r2SCAN gives the (10-14) surface of rhombohedral ordered GeTe0.5Se0.5 [R-3m, no. 166] (top layer Ge2TeSe, then Ge2TeSe) a mean of the two principal surface stresses (tension positive) of -1.1 N/m.

r2SCAN with HSE06 band edges gives C substituting for N (C_N) in cubic Mg3N2 [Ia-3, no. 206] (site 8a at 0 0 0) a charge-state transition level (2+/1+) referenced to the VBM of 0.25 eV, a charge-state transition level (2+/1+) under the CBM of 2.50 eV, a charge-state transition level (1+/0) referenced to the VBM of 1.00 eV, a charge-state transition level (1+/0) under the CBM of 1.75 eV, a charge-state transition level (0/1-) referenced to the VBM of 1.78 eV and a charge-state transition level (0/1-) under the CBM of 0.97 eV.